First-principles data

CdMg4S2Se3 (space group #44) by AM05 -> calculated band gap 2.08 eV
KLaCs2I6 (space group R3) by r2SCAN+D3(BJ) -> calculated band gap 3.80 eV